Calculated properties

α-cristobalite SiO2(101) with 4.9 single silanols per nm², Sb atom (in HIOSb; bonded to O and I, and to O of the surface) of the adsorbed product of the step O-SbI2* + H2O → O-SbI(OH)* + HI (earlier: SbI3 binds at O-H and loses I as HI), coverage 0.61 per nm² / r2SCAN+rVV10 (remark: the product may have lower forms) / bond length Sb-O 1.95 Å / bond length Sb-I 2.78 Å / bond length Sb-O (to the surface) 1.94 Å / height above the adsorbate-free surface's top heavy atom 1.5 Å